{"compound": "amorphous InGaZnO4 of low density (5.24 g/cm³)", "system": "Ga atom (bonded to 4 O; 2.79 Å from the defect) at an O vacancy holding one H (charge -1; as H on metal; the missing O was bonded to 2 In and 1 Zn; nearest metals In at 1.6 Å, In at 1.8 Å, Zn at 2.2 Å, Zn at 2.6 Å and In at 3.4 Å)", "method": "r²SCAN", "remark": "not checked against measurements; a learned potential made the glass; metals trap two of the electrons, and in HSE06 such forms are almost never as stable as charge +1; without the cell's charged background, about 0.2 eV higher per unit of positive charge; with the core hole its sign may differ", "initial-state Ga 1s binding-energy shift (relative to its element's mean in the defect-free film) [eV]": -0.27, "initial-state Ga 1s binding-energy shift (relative to the same atom without the defect) [eV]": -0.18}